Calculated properties

According to DFT (PBEsol), rock salt ZnO with Cd on 25% of the cation sites (stress-free, one quasi-random Zn36Cd12O48 cell) (remark: the same calculation in r2SCAN+rVV10 missed its lab check) has a ΔE vs. wurtzite (B4) of 184.3 meV per formula unit.